At the r2SCAN level, an O atom (bonded to 2 In and 1 Ga; 2.96 Å from the defect) at interstitial H (charge -1; as a hydroxyl; nearest metals Ga at 2.4 Å, Ga at 2.5 Å, Ga at 2.7 Å, In at 2.8 Å and Ga at 2.9 Å) in amorphous InGaZnO4 (remark: not checked against measurements; a learned potential made the glass; it may ionize in a larger cell; metals trap two of the electrons, and in HSE06 such forms are almost never as stable as charge +1; without the cell's charged background, about 0.2 eV higher per unit of positive charge; with the core hole its sign may differ) shows a ΔEB(O 1s, initial state) with respect to the pristine-film O average of 0.19 eV and an initial-state chemical shift of the O 1s XPS binding energy from the same atom's defect-free value of 0.07 eV.